TS2 for Si-O bond cleavage in Si(CH3)(OH)2-OSiH3 by HF in water, a cluster model of a low-k organosilicate (6 further explicit waters, etchant at 1 mol/L, associative path; at this point: Si-O breaks and H transfer) was studied in ωB97M-V/SMD//B3LYP-D4, where its Wiberg bond index (WBI) for the Si-O bond to the departing group equals 0.35, its intrinsic atomic orbital (IAO) charge on the Si center equals 1.82 e and its IAO charge on the leaving O equals -0.94 e. the second transition state in the aqueous cleavage of the Si-O bond of Si(OH)3-OAs(OH)2 (a cluster model of arsenic-doped oxide) by H2F3⁻ (3 further explicit waters, etchant at 1 mol/L, associative path; at this point: H transfer) was studied in ωB97M-V/SMD//B3LYP-D4, where its Wiberg bond index (WBI) for the Si-O bond to the departing group equals 0.47, its intrinsic atomic orbital (IAO) charge on the Si center equals 1.91 e and its IAO charge on the leaving O equals -0.85 e. the third intermediate in the aqueous cleavage of the Si-O bond of Si(NH2)(OH)2-OSiH3 (a cluster model of silicon oxynitride) by H3PO4 with H3O⁺ (3 further explicit waters, etchant at 1 mol/L, its parts already together, associative path; at this point: adduct) was studied in ωB97M-V/SMD//B3LYP-D4, where its Wiberg bond index (WBI) for the Si-O bond to the departing group equals 0.62, its intrinsic atomic orbital (IAO) charge on the Si center equals 1.81 e and its IAO charge on the leaving O equals -1.03 e. Within ωB97M-V/SMD//B3LYP-D4, the fourth intermediate in the aqueous cleavage of the Si-O bond of SiF3-OGa(OH)2(H2O) (a cluster model of a silicate of Ga) by HF (3 further explicit waters, etchant at 1 mol/L, associative path; at this point: adduct) is found to have a Wiberg bond index (WBI) for the Si-O bond to the departing group of 0.43, an intrinsic atomic orbital (IAO) charge on the Si center of 1.97 e and an IAO charge on the leaving O of -0.82 e. Within ωB97M-V/SMD//B3LYP-D4, the fourth transition state in the aqueous cleavage of the Si-O bond of SiF3-OSn(OH)3 (a cluster model of a silicate of Sn) by HF (3 further explicit waters, etchant at 1 mol/L, associative path; at this point: Si-O breaks and H transfer) is found to have a Wiberg bond index (WBI) for the Si-O bond to the departing group of 0.08, an intrinsic atomic orbital (IAO) charge on the Si center of 2.04 e and an IAO charge on the leaving O of -0.91 e. Within ωB97M-V/SMD//B3LYP-D4, the third saddle point along the aqueous acidic hydrolysis path of the Si-O bond of SiF3-OSiH3 (cluster model for SiO2) with H3O⁺ (4 further explicit waters, etchant at 1 mol/L, associative path; at this point: Si-O breaks) is found to have a Wiberg bond index (WBI) for the Si-O bond to the departing group of 0.09, an intrinsic atomic orbital (IAO) charge on the Si center of 2.10 e and an IAO charge on the leaving O of -0.89 e. Within ωB97M-V/SMD//B3LYP-D4, the second TS in the Si-O bond-breaking reaction of the SiO2 model cluster Si(OSiH3)2(OH)-OH with H2F3⁻(aq) (3 further explicit waters, etchant at 1 mol/L, associative path; at this point: Si-O breaks) is found to have a Wiberg bond index (WBI) for the Si-O bond to the departing group of 0.22, an intrinsic atomic orbital (IAO) charge on the Si center of 1.94 e and an IAO charge on the leaving O of -0.74 e. Within ωB97M-V/SMD//B3LYP-D4, the first transition state in the aqueous cleavage of the Si-O bond of SiF3-OSiH3 (a cluster model of SiO2) by H3PO4 (2 further explicit waters, etchant at 1 mol/L, associative path; at this point: Si-O forms) is found to have a Wiberg bond index (WBI) for the Si-O bond to the departing group of 0.77, an intrinsic atomic orbital (IAO) charge on the Si center of 2.08 e, an IAO charge on the leaving O of -1.02 e and a Si-O Wiberg bond order (forming bond) of 0.21. the intermediate in the aqueous cleavage of the Si-O bond of Si(OH)3-OC(O)CH3 (a cluster model of deposited SiO2) by water (3 further explicit waters, in pure water, associative path; at this point: adduct) was studied in ωB97M-V/SMD//B3LYP-D4, where its Wiberg bond index (WBI) for the Si-O bond to the departing group equals 0.47, its intrinsic atomic orbital (IAO) charge on the Si center equals 1.88 e and its IAO charge on the leaving O equals -0.66 e.